Calculated properties

PBEsol predicts that Ti3Co5 intermetallic (P4/mmm) has a DOS within ~0.2 eV of E_F of 1.086 states/eV per atom, a spin polarization around the Fermi energy of -42.52 %, a G_VRH of 70.36 GPa, a Young's modulus E in the Hill approximation of 187.6 GPa, an elastic stiffness coefficient c11 of 253.5 GPa and an elastic stiffness coefficient c12 of 177.6 GPa. PBEsol predicts that dimolybdenum nitride (I41/amd) (+2.4% uniaxial strain along [110], other dimensions held) has a DOS within ~0.2 eV of E_F of 0.696 states/eV per atom, an energy relative to the unstrained structure of 10.92 meV per atom and an axial stress under uniaxial loading (tensile positive) of 12.31 GPa. HISS gives ordered LaGe0.25Si0.75 (Pmm2) (-0.75% biaxial strain in the (001) plane) a DOS within ~0.2 eV of E_F of 0.656 states/eV per atom, an energy relative to the unstrained structure of 1.601 meV per atom and an average in-plane stress (σ_xx + σ_yy)/2 (tensile > 0) of -1.323 GPa. r²SCAN gives Zr3HfCN3 (P4/mmm) a DOS within ~0.2 eV of E_F of 0.278 states/eV per atom. r²SCAN predicts that PdPtZnTe6 (P312) has a DOS within ~0.2 eV of E_F of 0.453 states/eV per atom. sX-LDA predicts that SrZrPI (R3m) (remark: doubtful: the average over energy may be far from the value at the Fermi level itself, and can even change the other way) has a DOS within ~0.2 eV of E_F of 0.340 states/eV per atom. LAK gives Hf3SnC4 (Pm) a DOS within ~0.2 eV of E_F of 0.305 states/eV per atom. GW (G0W0@PBE) gives NbRuCoIr (F-43m) a DOS within ~0.2 eV of E_F of 1.577 states/eV per atom and a spin polarization around the Fermi energy of -42.82 %. HSE06 gives Au2SnSb (P4/mmm) (-0.8% uniaxial strain along [110]) a DOS within ~0.2 eV of E_F of 0.378 states/eV per atom and a mean magnitude of the group velocity on the Fermi surface of 12.57 10⁵ m/s. vdW-DF3-opt2 predicts that La2Cr2CSi2 (I4/mmm) (at 4 GPa) has a DOS within ~0.2 eV of E_F of 0.894 states/eV per atom. LDA gives La4TiPS2 (P2/m) a DOS within ~0.2 eV of E_F of 1.028 states/eV per atom and a spin polarization around the Fermi energy of 31.41 %. PBEsol gives W4GeC2As (P-6m2) a DOS within ~0.2 eV of E_F of 0.488 states/eV per atom.